First-principles data

Ti3Se4Te2 (P-3m1, no. 164)
functional: PBE+D3(BJ)
volumetric mass density: 6.002 g cm⁻³
average nearest-neighbor distance ⟨dNN⟩: 2.612 Å
length of lattice vector a: 3.542 Å
lattice parameter c: 18.19 Å
Se-site bond length averaged over the 3 nearest neighbours: 2.553 Å

LaFeO3 (R3m)
functional: r²SCAN
volumetric mass density: 6.692 g cm⁻³
average nearest-neighbor distance ⟨dNN⟩: 2.060 Å
length of lattice vector a: 5.531 Å
lattice parameter c: 6.821 Å
La-site bond length averaged over the 3 nearest neighbours: 2.575 Å
measured: LaFeO3 (orthorhombic, Pnma): density 6.63 g/cm³

cubic BaTiO3 (Pm-3m, no. 221), +3% biaxial strain in the (110) plane
functional: GGA-PBE
volumetric mass density: 5.721 g cm⁻³
average nearest-neighbor distance ⟨dNN⟩: 2.187 Å
distance from oxygen to the closest atom in its first coordination shell: 2.023 Å
first-shell O bond distance (max.): 2.069 Å
out-of-plane strain normal to (110): -1.588 %
measured: unstrained BaTiO3 (cubic, Pm-3m): density 6.02 g/cm³

Mg2Cd4S3Se3 (P3m1, no. 156)
functional: r²SCAN
volumetric mass density: 4.378 g cm⁻³
average nearest-neighbor distance ⟨dNN⟩: 2.545 Å
length of lattice vector a: 4.208 Å
lattice parameter c: 20.56 Å
Cd-site bond length averaged over the 4 nearest neighbours: 2.585 Å